Computed values

Cd diffusion in the fcc Cu matrix, away from grain boundaries by RPBE (remark: the same calculation in r2SCAN missed its lab check) -> activation energy for diffusion (including any defect formation energy) 1.49 eV